compound  case  theory  remark  result
amorphous In-Ga oxide (In:Ga = 3:1)  O atom (bonded to 3 In; 3.58 Å from the defect) at an O vacancy holding one H (charge -1; as H on metal; the missing O was bonded to 3 In and 1 Ga; nearest metals Ga at 1.6 Å, In at 2.3 Å, In at 2.6 Å, In at 3.0 Å and In at 3.6 Å)  HSE06 on r2SCAN geometries  such values missed their lab check; a learned potential made the glass; it may ionize in a larger cell; metals trap two of the electrons, and in HSE06 such forms are almost never as stable as charge +1; the sign means little, as η is near 1  oxygen-17 quadrupolar coupling C_Q 4.50 MHz
amorphous Ga2O3  O atom (bonded to 3 Ga; 2.72 Å from the defect) at an O vacancy (charge +2; the missing O was bonded to 4 Ga; nearest metals Ga at 2.1 Å, Ga at 2.2 Å, Ga at 2.3 Å, Ga at 2.4 Å and Ga at 3.3 Å)  r2SCAN meta-GGA  such values missed their lab check; a learned potential made the glass; the sign means little, as η is near 1  oxygen-17 quadrupolar coupling C_Q -4.02 MHz; η (EFG) 0.93